Simulation summary

When the band of the O-H stretch of OH bonded to Hf (the 2nd highest in wavenumber of 3 such; one mode per cell) at the reacting site before the step Hf-O-H* + SiCl4 → Hf-O-SiCl3* + HCl (earlier: HfCl4 binds at O-H and loses Cl as HCl, then H2O replaces the grafted group's Cl with OH, releasing HCl (three times)) on α-cristobalite SiO2(101) surface with 4.9 single silanol groups per nm² (1.6 nm² supercell) is calculated with r²SCAN+rVV10 (remark: not checked against measurements), the IIR per cell (E ⊥ surface) is 0.3 km/mol.
When the band of the bend of GeH bonded to Ge and two Si (2 modes per cell) at the reacting site after the step PH3(g) → PH2* + H* (at the two atoms of one dimer (bare Ge and bare Ge)) on clean Si(001)-(2×1) surface (2.4 nm² supercell) is calculated with r²SCAN+rVV10 (remark: not checked against measurements; this method's intensities are noisy on Si and Ge, and weak ones by twofold or more; the product may have lower forms), the IIR per cell (E ⊥ surface) is 0.5 km/mol.